Calculated properties

Compound	Symmetry	Case	Method	Remark	Result
Ti4Mo3Cu	Pmmm	-	PBEsol	-	softest optical mode frequency at q = 0 (negative if unstable) 107.4 1/cm; electron-phonon coupling constant λ 0.760; electronic mean free path at T = 300 K 2.712 nm
ordered Mg₀.₅Zn₀.₅S	I4̄2d	-	PBEsol	-	softest optical mode frequency at q = 0 (negative if unstable) 94.52 1/cm; orientation-averaged phonon thermal conductivity at 300 K 12.97 W m⁻¹ K⁻¹; in-plane (⊥ c) lattice thermal conductivity at 300 K 12.89 W m⁻¹ K⁻¹; c-axis lattice thermal conductivity at 300 K 13.11 W m⁻¹ K⁻¹; lattice thermal conductivity (κxx + κyy + κzz)/3 at 300 K with one isotope per element 13.35 W m⁻¹ K⁻¹
Se₄TeTi	C2/m	-	rVV10	without LO-TO splitting	highest-frequency Γ mode without LO–TO splitting 238 1/cm
bismuth oxyselenide	I4/mmm	-	r²SCAN	-	calculated Eg (direct) 1.786 eV
ordered GaP₀.₆As₀.₄	Imm2	-	GFN1-xTB (tight binding)	-	Hill shear modulus 35.41 GPa; isotropic Young's modulus in the Voigt–Reuss–Hill (VRH) scheme 89.68 GPa; VRH Poisson's ratio 0.267; theoretical Vickers hardness (Hv, empirical model) 5.346 GPa; longitudinal sound velocity vl (polycrystalline) 5.106 km/s; shear sound speed (polycrystalline) 2.881 km/s
AuMg₃Pt₂	P4/mmm	at 3 GPa	LDA	-	average DOS within approximately ±0.2 eV of the Fermi level 0.229 states/eV per atom
AlTa₃Zr₂	Cmmm	-	PBEsol	doubtful: the cell and its end members may not have kept one structure	ΔE_mix vs. Cmmm Ta₅Al and Cmmm Zr₅Al 106.5 meV per atom
GaO	Immm	-	PBEsol	without LO-TO splitting	highest-frequency Γ mode without LO–TO splitting 564 1/cm